When MoH2Cp2 adsorbed on Mo(111) is calculated with rev-vdW-DF2 (remark: some starts fell apart, so it may be short-lived), the shortest bond from adsorbate Mo to surface Mo is 2.56 Å, the shortest bond from adsorbate C to surface Mo is 2.23 Å, the shortest bond from adsorbate H to surface Mo is 1.96 Å, the longest Mo-C bond length within the adsorbate is 2.38 Å, the longest C-C bond length within the adsorbate is 1.49 Å and the C-H bond length within the adsorbate is 1.15 Å.

When Mo(HI)(NH)I3 on β-Mo2N(001) with both Mo and N atoms in the terminating layer is calculated with rev-vdW-DF2 (remark: the program warned about an electronic state; some starts fell apart, so it may be short-lived), the shortest bond from adsorbate Mo to surface Mo is 2.66 Å, the shortest bond from adsorbate I to surface Mo is 2.80 Å, the shortest bond from adsorbate N to surface Mo is 1.97 Å, the longest Mo-I bond length within the adsorbate is 3.02 Å, the I-H bond length within the adsorbate is 1.65 Å and the Mo-N bond length within the adsorbate is 1.92 Å.